Simulation summary

rhombohedral Y8Ge3SbTe4 (space group R-3m, #166), neutral nitrogen at an interstitial site (N_i), supercell of 32 atoms; r2SCAN; density of states N(E) averaged over approximately E_F ± 0.4 eV: 0.158 states/eV per atom
orthorhombic HfW2TiO8 (space group Imm2, #44), neutral vacant tungsten site (VW) (site 1 of 2), supercell of 36 atoms; PBEsol+U; density of states N(E) averaged over approximately E_F ± 0.4 eV: 0.340 states/eV per atom
trigonal Ta2WSe4Te2 (space group P3m1, #156), sulfur on the tellurium site (STe) (site 1 of 2), substituted fraction x = 1/8; r2SCAN (remark: doubtful: the cells may differ in a second way, such as a distortion that only some of them made, so their differences needn't come from the stated change); density of states N(E) averaged over approximately E_F ± 0.4 eV: 0.480 states/eV per atom
LaYNi2Ge4 (space group C2), Sb substituting for Ge (site 1 of 4), 1 in 16; HSE12s; density of states N(E) averaged over approximately E_F ± 0.4 eV: 0.332 states/eV per atom
cubic PtSi2 (space group Fm-3m, #225); SCAN; density of states N(E) averaged over approximately E_F ± 0.4 eV: 0.267 states/eV per atom
SrMgPt2Si2 (space group P-3m1), neutral Si vacancy, 54-atom cell; PBEsol; density of states N(E) averaged over approximately E_F ± 0.4 eV: 0.401 states/eV per atom
hexagonal NbMnAs (space group P-62m, #189); PBEsol (remark: not the ground state); density of states N(E) averaged over approximately E_F ± 0.4 eV: 0.781 states/eV per atom; degree of spin polarisation around E_F: 6.20 %; highest spin magnetic moment among all atomic sites: 1.395 μ_B
rhombohedral Mg5Zn (space group R32, #155), neutral magnesium antisite on the zinc site (MgZn), supercell of 48 atoms; HSE06 (remark: doubtful); density of states N(E) averaged over approximately E_F ± 0.4 eV: 0.283 states/eV per atom